Computed values

| formula | space group | case | method | result |
|---|---|---|---|---|
| MgFe3Cr8O16 | P-4m2 | - | r²SCAN+U | root-mean-square displacement of Mg along one axis at 0 K 0.048 Å; root-mean-square displacement of Fe along one axis at 0 K 0.044 Å; root-mean-square displacement of Cr along one axis at 0 K 0.036 Å; root-mean-square displacement of O along one axis at 0 K 0.050 Å |
| Sr2CoUO6 | P21/c | at 300 K | r²SCAN+U | cutoff frequency for 50% of the phonon heat transport in 100 nm grains 66 cm⁻¹; cutoff frequency for 90% of the phonon heat transport in 100 nm grains 468 cm⁻¹ |